Crystal & Case & Theory & Remark & Result \\
\hline
m-HfO$_2$ (111) slab in vacuum (P21/c, 5 cation layers) & exchange of one O for 2 F on both faces, 1 per face per 49 Å² cell & PBEsol on r2SCAN+rVV10 geometries & not checked against measurements & surface formation energy (mean of both faces, relative to the crystal and free HF and H2O at 0 K) 0.7 J/m²; total energy referenced to the monoclinic (P21/c) bulk crystal and isolated HF and H$_2$O at T = 0 K 205.1 meV per cation; E(products) − E(reactants) per O replaced by 2 F when the clean slab reacts with HF and liberates H$_2$O -2.199 eV; absolute value of the vacuum-level discontinuity across the film 0.00 eV \\
m-ZrO$_2$ (011) slab in vacuum (P21/c, 8 cation layers) & NH groups replacing surface oxygen one for one, 3 per 38 Å² on each face & r2SCAN+rVV10 & not checked against measurements & surface formation energy (mean of both faces, relative to the crystal and free NH3 and H2O at 0 K) 3.0 J/m²; total energy referenced to the monoclinic (P21/c) bulk crystal and isolated NH$_3$ and H$_2$O at T = 0 K 901.6 meV per cation; energy of reaction of the bare film with NH$_3$ to release H$_2$O, per O replaced by NH (exothermic if negative) 0.982 eV \\